We ran AM05 on orthorhombic GaIn3Ag3Au (Amm2, orthorhombic) and found that its minimum optical phonon frequency ω_min at the Γ point (imaginary modes negative) is 44.39 cm^-1.

We ran LDA on cubic AlMn3C (Pm-3m, cubic) and found that its net magnetic moment μ is 0.69 μB/atom. As measured, it has a saturation moment per atom of 0.75 μB (cubic perovskite).